Simulation summary

Mo5 Nb1 W4(1 1 0) slab [#123], 8.9 Å thick layer by HSEsol -> calculated energy gap 0.0 eV
Cs1 Hg1 Na1 S2 [#12], neutral Na self-interstitial (Na_i), pure-element reservoirs, 30-atom supercell by LDA (remark: doubtful: it includes the strain energy of another functional's geometry) -> formation energy E_f 0.3 eV
Ga1 Rh1 Sb1(1 1 0) slab [#216], 8.6 Å thick layer by PBEsol -> work function φ 4.7 eV
Cs2K2OsO4 [C2/m], (010) surface, 9.6 Å film by HSE06 -> calculated energy gap 1.2 eV
Ag2 Mg1 Se4 Sn1 [#121] by HSE12s -> calculated energy gap 1.2 eV
Ir1 Ru1 Sc2 [#225] by LDA -> density of electronic states g(E) within roughly 0.2 eV on either side of the Fermi level 0.465 states/eV per atom, mean carrier speed at the Fermi energy 7.222 10⁵ m/s
Hg2 Mg2 S1 Se3 [#6] by r2SCAN -> bulk modulus B_0 52 GPa
O1 Sr1 Te1 Zn1(11-20) slab [#186], 10.4 Å thick layer by r2SCAN+D4 -> γ_surf 0.6 J m-2